First-principles data

With r²SCAN, we obtain for an H atom (of a hydroxyl; nearest O at 0.970 and 2.15 Å; its O has Zn at 2.13 Å (which has 5 O), In at 2.21 Å (5 O), In at 2.49 Å (6 O)) at interstitial H (charge +1; as a hydroxyl; nearest metals Zn at 2.4 Å, Zn at 2.5 Å, In at 2.6 Å, In at 2.8 Å and Ga at 3.3 Å) in amorphous InGaZnO4 cooled from the melt at 3 K/ps (remark: such values missed their lab check, which had only other elements; a learned potential made the glass) a C_Q(²H) of 0.291 MHz and a quadrupolar asymmetry parameter η_Q of 0.02.